1. the second intermediate in the aqueous cleavage of the Ge-Ge bond of Ge(GeH3)(OH)2-GeH3 (a cluster model of germanium) by F⁻ with NH4⁺, 3 further explicit waters, etchant at 1 mol/L, its parts already together, associative path; at this point: with the bond broken and a new group on the center: ωB97M-V/SMD//B3LYP-D4 net atomic charge of the germanium centre from intrinsic atomic orbitals 1.38 e, IAO-derived partial atomic charge on the Ge being displaced -0.38 e, Wiberg bond order of the new Ge–F bond 0.59
2. dissociation of adsorbed NH3 into adsorbed NH2 and H on Rh(211): harmonic transition-state theory on optB88-vdW//rev-vdW-DF2 (remark: the same calculation in rev-vdW-DF2 missed its lab check on barriers) lg(k_fwd/s⁻¹) at 200 °C 3.7, lg(k_fwd/s⁻¹) at 300 °C 5.1, lg(k_fwd/s⁻¹) at 400 °C 6.1, log10 of the reverse rate coefficient in s⁻¹ per surface site at 300 °C, for unit coverages of the reacting species 2.4, reactive sticking coefficient at 300 °C (log10) -0.2
3. amorphous oxide with a metal composition of In:Ga:Zn = 1:1:2, nearest metal to an H on metal at an O vacancy holding one H (charge +1): HSE06 ΔSCF on r2SCAN geometries (remark: not checked against measurements; a learned potential made the glass; without the cell's charged background, about 0.2 eV higher per unit of positive charge; some sites include a lasting rearrangement of the glass) average Ga 2p binding energy shift for 5 sites occupied by Ga, with respect to the Ga average in the defect-free film 0.32 eV, lowest Ga 2p chemical shift from the mean gallium binding energy in the defect-free film (5 sites where the atom is gallium) 0.02 eV, Ga 2p BE shift vs. the defect-free film's Ga mean (highest of 5 sites occupied by Ga) 0.66 eV, average Zn 2p binding energy shift for 9 sites occupied by Zn, with respect to the Zn average in the defect-free film 0.30 eV, lowest Zn 2p chemical shift from the mean zinc binding energy in the defect-free film (9 sites where the atom is zinc) -0.30 eV, Zn 2p BE shift vs. the defect-free film's Zn mean (highest of 9 sites occupied by Zn) 0.58 eV
4. clean Si(001)-2×1, strained by −3.0% in its plane, neutral C atom on Si's site, 2.22 nm² cell: RPBE//r2SCAN+rVV10 (remark: r2SCAN+rVV10 missed its lab check; includes a rearrangement of the surface) segregation energy from the ninth atomic layer to the third atomic layer (under a dimer row) (negative if favourable) -0.66 eV
5. orthorhombic Pbcn Hf0.5Zr0.5O2, polar-phase (001) in-plane lattice, ε_∥ = -1%, this phase in its lowest-energy epitaxial orientation, single quasirandom Hf16Zr16O64 supercell: r2SCAN+rVV10 (remark: not checked against measurements) calculated bandgap 5.2 eV
6. reaction Ti(N(CH3)2)2Cl2(g) + 3 SiH2I2(g) → TiSi2(s) + 2 CH3NCH2(g) + SiCl2(g) + 4 H2(g) + 6 I(g): CCSD(T) with measured sublimation enthalpies and rev-vdW-DF2's formation energy of the solid 298 K reaction enthalpy 13.90 eV
7. a-Al2O3 with an OH site density of 7.2 sites/nm², reaction O-H* + GeH4 → O-GeH3* + H2, lateral cell area 1.11 nm², under 10 Pa of gas: transition-state theory on HSE06-D3(BJ)//r2SCAN+rVV10 (remark: r2SCAN+rVV10 missed its lab check on sticking probabilities; a higher saddle may lie on the way; a lower path may exist; includes a surface proton's move; one patch of a glass that a learned potential made; other bonds change too; the slab has a lower form) activation energy of the reaction from the adsorbed state, from the local Arrhenius slope at 250 °C 1.61 eV, log10 k_fwd (k_fwd in s⁻¹, adsorbed reactant) at 250 °C -4.7
8. amorphous oxide with a metal composition of In:Ga:Zn = 2:2:1, H atom (of a hydroxyl; nearest O at 1.034 and 1.44 Å; its O has Ga at 1.86 Å (which has 4 O), In at 2.09 Å (6 O)) at interstitial H (charge +1; as a hydroxyl; nearest metals Ga at 2.5 Å, Ga at 2.5 Å, In at 2.6 Å, Ga at 2.7 Å and In at 3.1 Å): HSE06 on r2SCAN geometries (remark: such values missed their lab check, which had only other elements; a learned potential made the glass) ²H NMR quadrupolar coupling parameter C_Q 0.124 MHz, quadrupolar asymmetry 0.14
9. c-Si, C-Cu pair (C_Si–Cu_i), spin magnetic moments of 1 and 0 μB in charge states 0 and -1, respectively, metastable in charge state 0: HISS (remark: one charge is never the lowest (negative U); the pair isn't bound at some charges; this method missed its lab check) (0/-1) acceptor level above the valence band 0.94 eV, (0/-1) acceptor level below the conduction band 0.49 eV
10. BBrI + I channel of gas-phase BBrI2 dissociation: B2GP-PLYP-D3(BJ)//ωB97X-D3(BJ) (remark: not checked against measurements) dissociation energy at 0 K 3.36 eV
11. B–O hydrolysis assisted by H2SO4(aq) in borosilicate glass modeled as the B(OH)2–OSi(OH)3 cluster, 1 M pre-complexed etchant, +3 explicit H2O, associative route: ωB97M-V/SMD//B3LYP-D4 (remark: this method missed its lab check; the change with temperature is unreliable) largest free energy barrier at 80 °C measured from the reactants or any preceding minimum 69.7 kJ mol⁻¹, log10 of the Eyring rate constant per bond (s⁻¹) at 80 °C and 1 M preassociated etchant 2.6, largest free energy barrier at 160 °C measured from the reactants or any preceding minimum 87.2 kJ mol⁻¹, log10 of the Eyring rate constant per bond (s⁻¹) at 160 °C and 1 M preassociated etchant 2.4
12. α-cristobalite SiO2(101) with single silanols (one OH per surface Si) at 4.9 per nm², reaction O-H* + SiMe2(NMe2)2 → O-SiMe2(NMe2)* + HNMe2 (first ligand exchange), periodic surface cell, 1.63 nm²: r2SCAN+rVV10 product-state bond length of the newly formed Si–O bond 1.69 Å
13. adsorption system of CO2 on hydroxylated Y2O3(111) (bixbyite), 3.1 bridging OH nm^-2, non-dissociative adsorption, θ = 0.52 nm⁻²: r2SCAN+rVV10 Bader net charge on the adsorbed molecule or its fragments -0.31 e, E_vac(after adsorption) − E_vac(before adsorption) 0.55 eV
14. shorted MIM structure with iridium-terminated IrAl(001) plates and a (001)-oriented P4mm PbTiO3 insulator, 16 cation planes thick, ending in TiO2 below and PbO above, CsCl-type IrAl strained to fit the film, abrupt single-domain model: LDA on r2SCAN+rVV10 geometries (remark: not checked against measurements; the electrode is strained by up to 8.3%) ΔE (P_up state minus P_down state) -0.20 J/m^2
15. Cl_i in a-In-Ga-O (In:Ga = 2:1), site where it sits as a chloride ion in charge state -1, Cl bonded to two In atoms at 2.44 and 2.74 Å, E_F at the CBM, relative to ½Cl2: HSE (remark: a learned potential made the glass; not checked against measurements; one site in one model; includes a lasting rearrangement of the glass) defect formation energy E^f[X^q] for q = -1 -0.72 eV
16. interstitial O in amorphous InGaZnO4 (cooled at 270 K/ps), at a site where it rests at charge 0 as a peroxide ion, with O bonded to In at 2.17 Å, In at 2.23 Å, In at 2.24 Å, and O bonded to Ga at 1.90 Å, In at 2.25 Å: HISS (remark: a learned potential made the glass; not checked against measurements, and a related check on crystals missed; one site in one model) (0/-2) transition level below the conduction band 1.46 eV, (0/-2) transition level above the valence band 1.86 eV
17. gaseous Y, name: yttrium atom: ωB97M-V//ωB97X-D3(BJ) (remark: not checked against measurements; an atom's spin-orbit lowering may be too small; a ground state's spin is unsure; spin-contaminated) adiabatic ionization potential 6.17 eV
18. amorphous oxide with a metal composition of In:Ga:Zn = 3:1:2, O atom (bonded to 2 In, 1 Ga and 1 Zn; 3.18 Å from the defect) at an O vacancy holding one H (charge -1; as H on metal; the missing O was bonded to 4 In; nearest metals In at 1.9 Å, In at 2.0 Å, In at 2.3 Å, In at 2.3 Å and Ga at 3.5 Å): HSE06 on r2SCAN geometries (remark: such values missed their lab check; a learned potential made the glass; metals trap two of the electrons, and in HSE06 such forms are almost never as stable as charge +1) electric quadrupole coupling constant C_Q of the O-17 nucleus -2.79 MHz
19. surface reaction CH3N(CH3)CHCN(CH3)CH3* + O* ⟶ CH3N(CH2)CHCN(CH3)CH3* + OH* on the Co(0001) slab: RPBE//rev-vdW-DF2 E_a relative to separately adsorbed reactants 1.45 eV
20. hydroxyl-terminated m-HfO2(-111) with 2.3 terminal and 2.3 bridging OH groups per nm², etch step *Hf + *OH + HCl(g) → *Hf-Cl + H2O(g) (HCl turning OH into H2O), 1.31 nm^2 surface supercell: HSE06-D3(BJ)//r2SCAN+rVV10 (remark: not checked against measurements; a barrierless path may exist; a lower path may exist) E(TS) − E(adsorbed state) 0.07 eV, transition-state energy relative to the separated reactants -0.53 eV
21. hydroxylated monoclinic ZrO2(-111), with 4.5 bridging OH per nm², reaction [C4H8O]H* + Ru(EtCp)2 → [C4H8O]Ru(EtCp)* + EtCpH (Ru(EtCp)2 = bis(ethylcyclopentadienyl)ruthenium) at a full inhibitor layer of butanal (bound by butanal + H* → C4H9O*; 3.0 per nm²), 1.33 nm² cell, gas at 10 Pa: transition-state theory on r2SCAN+rVV10 (remark: not checked against measurements; the separated products may be too high; with estimated vibrations) activation energy from the local Arrhenius slope for gaseous product desorption at 250 °C 0.39 eV, log10 of the pre-exponential factor for product desorption in s⁻¹ at 250 °C 16.3, base-10 logarithm of the product desorption rate constant in s⁻¹ at 250 °C 12.6
22. Mo(110) (clean surface), reaction SiH2(NEt2)2 → C8H21N2Si* + H* (by C-H scission; SiH2(NEt2)2 = bis(diethylamino)silane), simulation cell cross-section 1.12 nm²: RPBE//r2SCAN+rVV10 (remark: r2SCAN+rVV10 missed its lab check on barriers; crowded by its periodic images) surface reaction barrier starting from the adsorbed state 0.70 eV
23. reaction Al(CH3CH(CH2)CH3)2(CH3CH(CH3)O)* → Al(CH3CH(CH2)CH3)(CH3CH(CH3)O)* + CH3CH(CH2)CH3* on Al-terminated Al3Ti(110): RPBE//rev-vdW-DF2 (remark: this method puts whole depositions too far uphill) ΔE of reaction with adsorbates at infinite separation -0.43 eV
24. Si-N bond breaking in silicon oxynitride (modeled by the cluster Si(OSiH3)(NH2)2-NHSiH3) by H2O with assistance from H3PO4 in aqueous solution, 3 extra explicit H2O, [etchant] = 1 M, associative pathway: ωB97M-V/SMD//B3LYP-D4 (remark: this method missed its lab check; probably overstates the barrier, as another protonated group would leave first; ωB97M-V's Si-N barriers are far below those from measured etch rates) ΔG‡(25 °C, largest rise from reactants or any earlier minimum, incl. off-path) 94.3 kJ mol⁻¹, lg(k/s⁻¹) per bond from Eyring theory at 25 °C and c(etchant) = 1 mol/L -3.7
25. bare TiN(100), butyltrihydroxysilane adsorbed, 1.16 nm² cell: transition-state theory on optB88-vdW//r2SCAN+rVV10 (remark: not checked against measurements) activation energy for molecular desorption from the Arrhenius equation at 250 °C 1.81 eV, log10(k_des/s⁻¹) for molecular desorption at 150 °C -0.1, log10(k_des/s⁻¹) for molecular desorption at 250 °C 4.1, log10(k_des/s⁻¹) for molecular desorption at 350 °C 6.9, log10(k_des/s⁻¹) for molecular desorption at 450 °C 8.8
26. CdTe [F-43m], intrinsic stacking fault (ISF) on (111), ε_zz = +3% (z ∥ plane normal), enthalpy at the corresponding fixed σ_zz: PBEsol on r2SCAN geometries (remark: not checked against measurements) planar fault energy 9.1 mJ/m²
27. formation of the TiF2⁺/Cl⁻ ion pair in electron collisions with free TiF2Cl molecules: CCSD(T)//ωB97X-D3(BJ) (remark: not checked against measurements) thermodynamic threshold (T = 0 K) 9.24 eV
28. β-Si3N4(0001) with 6.0 NH2 and 6.0 NH per nm², N atom (in C2H11AlHfN3; bonded to H, Al and Hf; donating an H bond to N) of the adsorbed product of the step Hf-N-H* + AlMe3 → Hf-N-AlMe2* + CH4 (earlier: HfCl4 binds at N-H and loses Cl as HCl, then NH3 replaces the grafted group's Cl with NH2, releasing HCl (three times)), coverage 0.67 per nm²: r2SCAN ΔSCF on r2SCAN+rVV10 geometries (remark: its lab check passed, but had no case like this; the product may have lower forms) E_B(N 1s) (adsorbate-free surface E_vac = 0, calibrated to one experimental line) 399.36 eV, N 1s chemical shift referenced to the substrate's own N 1s line -1.06 eV, N 1s BE shift from the substrate line (initial-state part only) -1.04 eV, final-state contribution to the N 1s core-level shift relative to the substrate peak -0.02 eV
29. the gas-phase reaction W(CF3)Cl5 → WCl5 + CF3: a collision-limit estimate on PBE0-D3(BJ) (remark: not checked against measurements; spin-orbit coupling is treated only roughly; at the collision or kT/h limit) log10 of an upper bound on the high-pressure rate constant in s⁻¹ at 400 °C 13.1
30. amorphous Ga-Zn oxide (Ga:Zn = 1:2), Ga atom (bonded to 4 O; 3.52 Å from the defect) at interstitial H (charge -1; as H on metal; nearest metals Ga at 1.5 Å, Zn at 2.2 Å, Zn at 2.3 Å, Zn at 2.9 Å and Zn at 3.4 Å): HSE06 on r2SCAN geometries (remark: such values missed their lab check; a learned potential made the glass; usually not the lowest form at this charge) ⁷¹Ga QCC (C_Q) -15.6 MHz
31. the 180° domain wall on (31-40) in wurtzite BN, an IDB* with a kink every 3½ cells, whose step moves those kinks, at -4% biaxial strain across the polar axis: HSE06 on r2SCAN+rVV10 geometries (remark: not checked against measurements; small changes of the gap are unreliable) calculated bandgap (of a single domain, on the supercell's k-mesh) 6.2 eV, calculated bandgap (with the walls, on the supercell's k-mesh) 6.2 eV, upward shift of the valence band top from its single-domain position -0.02 eV, CBM shift with respect to the single domain -0.04 eV
32. TiO2 (rutile phase, 8-f.u. supercell, 1 Ti replaced with Sn), (110) film, 0% biaxial strain, space group C2/m, ideal rutile axes with a ≤ b: r2SCAN+rVV10 (remark: not checked against measurements) unit-cell edge length a 4.610 Å, b-axis lattice constant 4.610 Å, unit-cell dimension c 2.983 Å, formula-unit volume 31.69 Å³, maximum absolute deviation of the lattice angles α, β, γ from 90° 0.1 deg